We ran PBE on TiO2 in P3221 (+1.6% biaxial strain in the (0001) plane) and found that its electron band mass is 1.19 mₑ. Experimentally, unstrained TiO2 (anatase, I41/amd) has an electron mass of 1 m_e (single crystal).
We ran PBEsol on RuS₂ in Pa3̄ (with the lattice vectors of FeS₂) and found that its calculated direct band gap is 0.802 eV. As measured, unstrained RuS2 (Pa-3) has a smallest direct gap of 1.85 eV.
We ran PBE on GeN₄Sn₂ in Pm and found that its cell volume per atom is 15.5 Å3/atom.
When O₅WZr in I4mm is calculated with SCAN (remark: doubtful), the hole effective mass (harmonic mean over directions) is 1.581 mₑ.
We ran r²SCAN on AlBNSb in P3m1 and found that its formation energy is -0.26 eV/atom.
We ran PBEsol on NiCo2Si in Fm-3m (remark: without LO-TO splitting) and found that its top zone-centre optical mode is 326 cm⁻¹.
We ran PBE on O₈Ta₃W in Pmmm (-0.8% [100] uniaxial strain) and found that its distance from tantalum to the furthest atom in its first coordination sphere is 2.081 Å and its average lateral strain is 0.220 %.
We ran rev-vdW-DF2 on 3R graphite (C) (ε_biax = +1.5% in the (0001) plane) and found that its strain energy is 14.51 meV/atom and its direction-averaged in-plane stress σip (positive for tension) is 17.31 GPa.